Calculated properties

With r²SCAN+rVV10, we obtain for AlSbTe [No. 62] a density of 4.95 g/cm³, an energy above competing phases of 30 meV/atom and a cohesive energy of 3.33 eV/atom.

Calculations on a (10-11)-oriented Zr₅Sn₃P surface [No. 193] with r2SCAN yield a surface energy of 1.6 J/m².

With derived from HSE06, and from the study of doping limits (r²SCAN, against HSE06's band edges), we obtain for Ga₈SbP₇ [No. 216] a span between the two doping limits of 2.43 eV.

Calculations on a (110)-oriented LuPt₂Si surface [No. 62] with PBEsol yield a work function of 4.4 eV.

Calculations on a (100)-oriented ZnGaAlO₄ surface [No. 63] with r2SCAN yield a surface energy of 1.1 J/m².

Calculations on Cu₂Al₃ [No. 164] with r2SCAN yield a formation energy of -0.2 eV per atom.

Calculations on Zr₄SiC₃ [No. 194] with r2SCAN yield a net magnetic moment of 0.0 μB per atom.

Calculations on In₃VO₆ [No. 148] with r2SCAN yield a formation energy of -2.0 eV per atom.

Calculations on BaGaN [No. 63] with r2SCAN yield a volume of 23 Å³ per atom.

Calculations on MoIn₁₅As₁₆ [No. 42] with r²SCAN+rVV10 (remark: the magnetic order is undecided) yield a net magnetic moment of 0.1 μB per atom.

With r2SCAN, we obtain for TbNi₄Cu [No. 187] (remark: 4f moments left out) a largest atomic moment of 0.38 μB, a magnetisation of 0.18 T, a size of the spin polarisation at Fermi level of 53 % and a lead of parallel spins over the best other order of 12 meV per magnetic atom.

With r²SCAN+rVV10, we obtain for Pb₂CdO₂Br₂ [No. 12] a net magnetic moment of 0.0 μB per atom.

With r2SCAN, we obtain for Sc5Sn3 [P63/mcm] (elements: metals) an energy of the cheapest swap of two unlike atoms of 3.71 eV.

Calculations on an isolated As impurity in Fe₃Co₄Ge₂ [No. 164] with r2SCAN yield a heat of solution of As of 0.41 eV, a heat of solution of As at saturation of 0.67 eV and a change of volume by one atom of As of 0.7 Å³.

Calculations on the (001) surface of GaTaO4 [C2/m] with r2SCAN yield an adsorption energy of H2O on a metal or metalloid ion of -1.04 eV, an adsorption energy of NH3 on a metal or metalloid ion of -1.08 eV and an adsorption energy of H2O on a metal or metalloid ion less that of NH3 of 0.04 eV.

With r2SCAN, we obtain for a (111)-oriented RuZn₁₆Sn₁₅As₂₄N₈ surface [No. 1] a surface energy of 0.7 J/m².

With r2SCAN, we obtain for a (001)-oriented Ba₇ZrTa₈O₁₆N₈ surface [No. 6] a surface energy of 0.9 J/m².

With r²SCAN+rVV10, we obtain for Sc₅TaC₄ [No. 12] a density of 5.11 g/cm³, an energy above competing phases of 0 meV/atom, a cohesive energy of 6.72 eV/atom and a states at Fermi level of 0.31 per eV per atom.

Calculations on Sr2FeTaO6 [C2/m] with r²SCAN+rVV10 yield a net magnetic moment of 0.0 μB per atom.

Calculations on VSe₅ [No. 2] with r²SCAN+rVV10 yield a density of 5.01 g/cm³, an energy above competing phases of 39 meV/atom and a cohesive energy of 3.47 eV/atom.

With r2SCAN, we obtain for BaLaCo4As4 [P4/mmm] a density of 7.24 g/cm³, an energy above competing phases of 36 meV/atom, a cohesive energy of 4.32 eV/atom and a states at Fermi level of 0.55 per eV per atom.

With r2SCAN, we obtain for a (10-11)-oriented ZnScGaO₄ surface [No. 160] a surface energy of 1.2 J/m².

With r²SCANh, we obtain for Ag7Cd4ZnSi4S16 [P1] a formation energy of -0.6 eV per atom.

Calculations on LiRhTe₂ [No. 164] with r²SCAN+rVV10 yield a bulk modulus of 52 GPa.